DFT results

GeH3Cl (space group Cmc21) (at 4.5 GPa) was studied in GW (G0W0@HSE06), where its computed energy gap equals 7.4 eV.
In2Al2N3As (space group Cmm2) (constrained to the Ga2Al2N3As lattice) was studied in MACE-MPA-0 (machine-learned potential), where its lowest ω_opt(Γ) (< 0 if imaginary) equals 91.60 cm^-1.
Within HSE06, V3WSi2C2 (space group P3m1) is found to have a computed energy gap of 0.0 eV.
Within HISS, InGa2Al3As4Sb2 (space group Cm) (+3% uniaxial strain along [100]) is found to have a computed E_g (direct) of 1.071 eV, an E(ε) − E(0) of 7.391 meV/atom and a σ_uniaxial (tensile > 0) of 3.109 GPa.
Ca3AlO (space group Pm-3m) was studied in SOGGA (remark: without LO-TO splitting), where its ω_max(Γ) equals 283 cm^-1.
CaMoSe4 (space group I41/a) (constrained to the SrMoSe4 lattice) was studied in WC, where its computed E_g (direct) equals 0.326 eV.
K2NiF2Br2 (space group C2/m) was studied in r2SCAN+rVV10, where its V/N equals 22 Å3/atom.
Within DD-PBE0, SiNH6F (space group R3m) is found to have a computed energy gap of 9.1 eV.
Ca5VO6 (space group C2/m) (+1% [010] uniaxial strain) was studied in MVS (remark: not the ground state), where its computed energy gap equals 1.5 eV.
When YCuO2 (phase not stated) is measured, the optical gap is 3.5 eV. delafossite YCuO2 (space group R-3m) was studied in HSE06, where its computed energy gap equals 4.0 eV.
Within PBEsol, CsLaSTe (space group R3m) is found to have an E_f of -1.7 eV per atom.
PtAg5 (space group Cmmm) was studied in vdW-DF-cx, where its E_f equals 0.0 eV per atom.
CuHg2GaS4 (space group I-4) was studied in PET-OMat-S (machine-learned potential), where its V/N equals 23 Å3/atom.
Within PBEsol, Cr4NiGaS8 (space group F-43m) is found to have a lowest ω_opt(Γ) (< 0 if imaginary) of 88.05 cm^-1.
Al3As2Sb (space group P3m1) was studied in PET-MAD-S 1.6 (machine-learned potential), where its V/N equals 25 Å3/atom.
Within r²SCAN, Ti2GaN (space group R3m) is found to have a density of states within about 0.2 eV of the Fermi energy of 0.446 states/eV per atom, a Fermi-surface average of v_F of 3.592 10⁵ m/s, a direction-averaged ω_p of 3.773 eV, an unscreened plasma energy in the basal plane of 4.196 eV, a c-axis Drude plasma frequency of 2.739 eV and a directionally averaged resistivity–mean free path product of 14.79 10⁻¹⁶ Ω m².
CsAcF4 (space group P4/mmm) (+1% uniaxial strain along [001]) was studied in r²SCAN, where its V/N equals 21 Å3/atom.
Within HSE06, ordered Mo0.5W0.5Ge2 (space group Cmmm) is found to have a density of states within about 0.4 eV of the Fermi energy of 0.125 states/eV per atom, a highest Γ-point phonon frequency of the simulation cell of 280.6 cm^-1 and a mixing enthalpy with respect to I4/mmm WGe2 and I4/mmm MoGe2 of -2.280 meV/atom.
CsLaS2 (space group R-3m) was studied in r²SCAN (remark: without LO-TO splitting), where its ω_max(Γ) equals 243 cm^-1.
Within r²SCAN, Cu2Co2PtNi (space group P4/mmm) is found to have a V/N of 12 Å3/atom.
Within LDA, Ta3TiC2 (space group Pm) (remark: doubtful: it includes the strain energy of another functional's geometry) is found to have an E_f of -0.6 eV per atom.
Within PBEsol+DMFT, Ir4NiAu (space group P4/mmm) is found to have a computed energy gap of 0.0 eV.
RbKCl2F2 (space group Cmcm) was studied in HSE06, where its computed energy gap equals 4.4 eV.
In3Ga2P4Sb (space group R3m) was studied in r²SCAN, where its V/N equals 25 Å3/atom.